{"formula": "cleavage of BH* to B* + H* on Ir(211) with a preadsorbed F adlayer of areal density 14.6 nm⁻²", "case": "surface cell area 1.09 nm²", "xc": "harmonic transition-state theory on optB88-vdW//rev-vdW-DF2", "remark": "the same calculation in rev-vdW-DF2 missed its lab check on clean surfaces' barriers; the layer rearranges into a higher form than its reference, and a lower one may exist; the layer has a lower arrangement that the search missed; the layer rearranges into a lower form than its reference", "decadic logarithm of the forward rate coefficient in s⁻¹ at 200 °C": 5.2, "decadic logarithm of the forward rate coefficient in s⁻¹ at 300 °C": 6.6, "decadic logarithm of the forward rate coefficient in s⁻¹ at 400 °C": 7.6}
{"formula": "bond scission CH3CH2I(a) → C2H5(a) + I(a) on Ru(0001) with an ethylbenzene adlayer of 1.3 molecules/nm²", "case": "1.59 nm² cell, PhEt: ethylbenzene", "xc": "harmonic transition-state theory on rev-vdW-DF2", "remark": "this method missed its lab check on clean surfaces' barriers", "decadic logarithm of the forward rate coefficient in s⁻¹ at 200 °C": 10.0, "decadic logarithm of the forward rate coefficient in s⁻¹ at 300 °C": 10.6, "decadic logarithm of the forward rate coefficient in s⁻¹ at 400 °C": 11.0, "lg(k_rev/s⁻¹) at 300 °C, site-normalised, unit coverages": -2.3}